Calculated properties

PBE+D3(BJ) run on monoclinic Sb4S3Se3 (No. 11), +0.5% biaxial strain in the (001) plane finished: hole mass (harmonic mean over directions) = 0.513 m_e, energy relative to the unstrained cell = 0.308 meV/atom, mean in-plane stress, positive in tension = 0.419 GPa
rev-vdW-DF2 run on tetragonal Ca4P2O (No. 139), +2.25% biaxial strain in the (110) plane finished: hole mass (harmonic mean over directions) = 0.404 m_e, energy relative to the unstrained cell = 8.876 meV/atom, mean in-plane stress, positive in tension = 2.808 GPa
r2SCAN+rVV10 run on tetragonal Sc2TaVO8 (No. 82), +1.5% biaxial strain in the (001) plane finished: hole mass (harmonic mean over directions) = 2.140 m_e, energy relative to the unstrained cell = 6.024 meV/atom, mean in-plane stress, positive in tension = 5.889 GPa
r2SCAN run on cubic BaTiO3, +0.75% biaxial strain in the (001) plane (remark: doubtful) finished: hole mass (harmonic mean over directions) = 1.137 m_e
PBE run on Pb3Si3N8 (R3) (remark: doubtful: the gap is so narrow that the bands may be inverted) finished: hole mass (harmonic mean over directions) = 1.361 m_e
r2SCAN run on tetragonal SrPbTi2O6 (No. 99) finished: hole mass (harmonic mean over directions) = 0.522 m_e
PBE run on PbCd3Se2Te2 (Pm) (remark: doubtful) finished: hole mass (harmonic mean over directions) = 1.395 m_e
PBE run on monoclinic GeSi3O8 (No. 12), +2.25% biaxial strain in the (010) plane finished: hole mass (harmonic mean over directions) = 1.413 m_e
r2SCAN run on CsBaI3 (Pnma) finished: hole mass (harmonic mean over directions) = 1.173 m_e
PW91 run on CuAu-ordered Ga2AsP (No. 115) finished: hole mass (harmonic mean over directions) = 0.118 m_e
PBE run on cubic CsKAgLaCl6 (No. 216) finished: hole mass (harmonic mean over directions) = 0.929 m_e
PBE run on open-framework Si (Si24) finished: hole mass (harmonic mean over directions) = 0.298 m_e; vs expt.: Si (diamond, Fd-3m): hole mass = 0.52 m_e (300 K)
LDA run on BaO (P4/nmm) (remark: doubtful) finished: hole mass (harmonic mean over directions) = 1.536 m_e
LAK run on rhombohedral LaLuAl2O6 (No. 146) (remark: doubtful) finished: hole mass (harmonic mean over directions) = 1.671 m_e
GLLB-SC run on monoclinic YGaAl4N6 (No. 8), +3% biaxial strain in the (100) plane finished: hole mass (harmonic mean over directions) = 1.470 m_e
PBE run on perovskite NaZnF3 (remark: doubtful) finished: hole mass (harmonic mean over directions) = 1.588 m_e